According to transition-state theory on r2SCAN+rVV10, trimethylgallium adsorbed on a full inhibitor layer of butanethiol (bound by BuSH + OH* → C4H9S* + H2O; 3.3 per nm²), less one molecule per cell, on a-HfO2 (6.7 OH/nm²) (at a gas pressure of 10 Pa, in a 1.19 nm² simulation cell) (remark: not checked against measurements; one patch of a glass that a learned potential made; with estimated vibrations) has a common logarithm of the fraction of sites occupied by the intact molecule at equilibrium at 250 °C, disregarding reactions of -5.5.